First-principles data

With r2SCAN meta-GGA, we obtain for Ba2Mg3Zn4 (Cmce) an average Bader volume per Ba atom of 29.7 Å^3, an average Bader volume per Mg atom of 13.0 Å^3 and an average Bader volume per Zn atom of 33.3 Å^3.
Calculations on YMg4Rh5 (P4/mmm) with r2SCAN meta-GGA yield an elastic constant C11 of 185 GPa, an elastic constant C12 of 91.1 GPa, an elastic constant C13 of 87.3 GPa, an elastic constant C33 of 208 GPa, an elastic constant C44 of 61.1 GPa and an elastic constant C66 of 69.8 GPa.
Calculations on C14H15O22S4Sc3 (P-1) with r²SCAN+rVV10 yield an elastic constant C11 of 45.2 GPa, an elastic constant C12 of 20.7 GPa, an elastic constant C13 of 21.7 GPa, an elastic constant C22 of 61.2 GPa, an elastic constant C23 of 12.5 GPa and an elastic constant C33 of 78.0 GPa.
Calculations on dithallium carbonate (C2/m) with r²SCAN+rVV10 shifted to the HSE06 gap yield a long-wavelength refractive index of 2.14, an ε_∞ of 4.57, a refractive index at 589 nm of 2.23, a birefringence Δn at long wavelengths of 0.200, a refractive-index anisotropy at 589 nm of 0.236 and an Abbe no. of 16.